Calculated properties

Compound & Space group & Method & Elastic Debye temperature θ$_D$ [K] \\
\hline
triclinic GaScGeSiO$_7$ & P1 & SevenNet-l3i5 (machine-learned potential) & 531.1 \\